First-principles data

The (001) surface of AgCu2TaS4 (P-42m) (ending in half a plane of Ag over 2 S, from the bulk band edges) was studied in r2SCAN meta-GGA, where its VBM depth below vacuum equals 4.34 eV.
Within r2SCAN+rVV10, the (110) facet of cubic barium sulphide (Pm-3m, #221) (top layer BaS, then BaS, from the bulk band edges) is found to have a VBM depth below vacuum of 4.22 eV. In experiments on BaS (cubic, Fm-3m), the ionisation energy is 4.9 eV (298 K, photoelectric threshold).
The (001) facet of monoclinic calcium lead uranium oxide CaPb₂UO₆ (P2₁/c, #14) (top layer PbO, then O, from the bulk band edges) was studied in r2SCAN meta-GGA, where its VBM depth below vacuum equals 5.58 eV.
The (100) facet of orthorhombic barium titanium sulfide Ba₂TiS₄ (Pnma, #62) (top layer S (out of BaS), then Ba (out of BaS), Ba, 2 S, S, Ti, Ti, S, 2 S, Ba, BaS, BaS and Ba, from the bulk band edges) was studied in HSE06 hybrid DFT, where its VBM depth below vacuum equals 5.22 eV.
The (130) facet of orthorhombic lithium ozonide (Imm2, #44) (top layer O, then LiO, from the bulk band edges) was studied in HSE06 hybrid DFT, where its VBM depth below vacuum equals 8.06 eV.
Within HSE06 hybrid DFT, the (100) facet of triclinic gold scandium oxide AuSc₃O₆ (P-1, #2) (top layer O, then Sc, from the bulk band edges) is found to have a VBM depth below vacuum of 6.55 eV.
The (010) facet of triclinic Bi₂O(SO₄)₂ (P-1, #2) (top layer O, then half a layer of O, half a layer of O and Bi, from the bulk band edges) was studied in HSE06 hybrid DFT, where its VBM depth below vacuum equals 9.09 eV.
The (010) facet of cuspidine-type La₄Ga₂O₉ (top layer 2 Ga, then 2 O, half a layer of O, 2 O and 2 La, from the bulk band edges) was studied in HSE06 hybrid DFT, where its VBM depth below vacuum equals 6.63 eV.
Within HSE06 hybrid DFT, the (111) facet of monoclinic lutetium bismuth oxide LuBiO₃ (C2/c, #15) (top layer half a layer of O, then Bi, from the bulk band edges) is found to have a VBM depth below vacuum of 6.17 eV.
Within HSE06 hybrid DFT, the (001) facet of orthorhombic barium zinc oxysulfide (Cmcm, #63) (top layer half a layer of BaZnS, then O, from the bulk band edges) is found to have a VBM depth below vacuum of 4.64 eV.
Within HSE06 hybrid DFT, the (110) facet of monoclinic indium titanium oxide In₂Ti₂O₇ (C2/m, #12) (top layer O, then O and In, from the bulk band edges) is found to have a VBM depth below vacuum of 8.47 eV.
Within HSE06 hybrid DFT, the (110) facet of tetragonal cadmium beryllium oxide CdBeO₂ (I-42d, #122) (top layer O, then CdBe, from the bulk band edges) is found to have a VBM depth below vacuum of 6.83 eV.
Within r2SCAN+U, the (100) facet of beta-iron(II) sulfate (top layer O, then S and 3 O, from the bulk band edges) is found to have a VBM depth below vacuum of 8.45 eV.
The (10-10) facet of trigonal strontium tin oxide Sr₉Sn₃O₂ (P-3m1, #164) (top layer half a layer of Sr, then SrSnO, 2 Sr and SrSn, from the bulk band edges) was studied in r2SCAN meta-GGA, where its VBM depth below vacuum equals 2.32 eV.
The (10-12) facet of trigonal yttrium silver telluride YAgTe₂ (P3m1, #156) (top layer Te, then Y, from the bulk band edges) was studied in HSE06 hybrid DFT, where its VBM depth below vacuum equals 5.35 eV.
The (100) surface of Cu2HgSiTe2Se2 (C2) (ending in half a plane of Cu over Te, from the bulk band edges) was studied in r2SCAN+rVV10, where its VBM depth below vacuum equals 4.56 eV.
Within HSE06 hybrid DFT, the (100) surface of AgB2S4O16 (P-1) (ending in O over SO2, from the bulk band edges) is found to have a VBM depth below vacuum of 9.97 eV.
The (101) facet of orthorhombic barium zinc selenide Ba₂ZnSe₃ (Pnma, #62) (top layer half a layer of Zn, then 2 Se, from the bulk band edges) was studied in r2SCAN+rVV10, where its VBM depth below vacuum equals 5.31 eV.
The (10-11) facet of hexagonal yttrium niobium sulfide YNb₃S₆ (P6₃/mcm, #193) (top layer S, then S, Nb and S, from the bulk band edges) was studied in r2SCAN meta-GGA, where its VBM depth below vacuum equals 4.66 eV.
The (010) facet of orthorhombic ordered Hg₀.₅Zn₀.₅Te (Pmc2₁, #26) (top layer Te, then Zn, from the bulk band edges) was studied in HSE06 hybrid DFT, where its VBM depth below vacuum equals 5.40 eV.
The (112) facet of tetragonal Ag₂BeSiS₄ (I-4, #82) (top layer half a layer of S, then 2 S and Ag₂BeSi, from the bulk band edges) was studied in r2SCAN meta-GGA, where its VBM depth below vacuum equals 6.56 eV.
The (010) surface of monoclinic CuNb2O6 (P21/c) (ending in half a plane of Cu over O, O, Nb, O, O, Nb, O, O, Cu and O, from the bulk band edges) was studied in HSE06 hybrid DFT, where its VBM depth below vacuum equals 7.64 eV.
Within HSE06 hybrid DFT, the (0001) facet of hexagonal lanthanum zinc aluminum sulfide La₃ZnAlS₇ (P6₃, #173) (top layer S (out of 4 S), then 3 La, from the bulk band edges) is found to have a VBM depth below vacuum of 5.59 eV.
The (111) facet of monoclinic yttrium scandium nitride YSc₅N₆ (C2/m, #12) (top layer YScN₂, then Sc₂N₂, from the bulk band edges) was studied in HSE06 hybrid DFT, where its VBM depth below vacuum equals 3.50 eV.
The (001) facet of monoclinic strontium aluminate (P2₁, #4) (top layer AlO, then Al, from the bulk band edges) was studied in r2SCAN meta-GGA, where its VBM depth below vacuum equals 7.19 eV.
The (100) facet of monoclinic C₄H₃KN₂O₄ (C2/c, #15) (top layer OH, then O, from the bulk band edges) was studied in HSE06 hybrid DFT, where its VBM depth below vacuum equals 6.73 eV.
The (001) facet of triclinic BaCoP₂O₇ (P-1, #2) (top layer BaO, then PO₂, from the bulk band edges) was studied in HSE06 hybrid DFT, where its VBM depth below vacuum equals 6.35 eV.
The (10-11) facet of rhombohedral yttrium aluminum oxide Y₃AlO₆ (R-3, #148) (top layer half a layer of Y, then O, from the bulk band edges) was studied in r2SCAN meta-GGA, where its VBM depth below vacuum equals 5.18 eV.
The (11-20) surface of Sr7CaPt2O12 (R32) (ending in 2 Sr over 2 O, from the bulk band edges) was studied in r2SCAN meta-GGA, where its VBM depth below vacuum equals 3.42 eV.
Within HSE06 hybrid DFT, the (100) facet of orthorhombic tungsten(VI) oxide (Pbcm, #57) (top layer half a layer of O, then W, from the bulk band edges) is found to have a VBM depth below vacuum of 8.73 eV.
The (10-2) facet of triclinic CaZrGeO₅ (P-1, #2) (top layer O, then O and O, from the bulk band edges) was studied in r2SCAN meta-GGA, where its VBM depth below vacuum equals 8.12 eV.
The (100) facet of perovskite lanthanum indate (top layer 2 O, then LaO, from the bulk band edges) was studied in HSE06 hybrid DFT, where its VBM depth below vacuum equals 6.68 eV.